First-principles data

HSE06//r2SCAN+rVV10 run on adsorbate-free amorphous HfO2, cell area 1.20 nm² (remark: one patch of a glass that a learned potential made) finished: highest occupied energy level in the top half of the slab with respect to vacuum = -7.76 eV, CBM of the slab's upper half vs. vacuum = -2.43 eV
HSE06//r2SCAN+rVV10 run on restructured a-Si3N4 with NH2 and NH groups after adsorption of 6.9 HF molecules per nm², cell area 1.16 nm² (remark: a rebuilt layer, which a real surface needn't reach; one patch of a glass that a learned potential made) finished: highest occupied energy level in the top half of the slab with respect to vacuum = -6.72 eV, CBM of the slab's upper half vs. vacuum = -1.24 eV
r2SCAN+rVV10 run on amorphous SiO2 with F (rearranged, 1.4 HF adsorbed per nm²), cell area 1.45 nm² (remark: a rebuilt layer, which a real surface needn't reach; one patch of a glass that a learned potential made) finished: highest occupied energy level in the top half of the slab with respect to vacuum = -9.05 eV, CBM of the slab's upper half vs. vacuum = -2.39 eV
r2SCAN+rVV10 run on rearranged clean β-Ga2O3(010) following O → 2 F substitution at 0.7 sites/nm², cell area 1.37 nm² (remark: a rebuilt layer, which a real surface needn't reach) finished: highest occupied energy level in the top half of the slab with respect to vacuum = -7.04 eV, CBM of the slab's upper half vs. vacuum = -5.00 eV
r2SCAN+rVV10 run on initially bare AlN(10-10), after adsorbing 3.2 HBr per nm², 0.93 nm² cell finished: highest occupied energy level in the top half of the slab with respect to vacuum = -6.72 eV, CBM of the slab's upper half vs. vacuum = -3.13 eV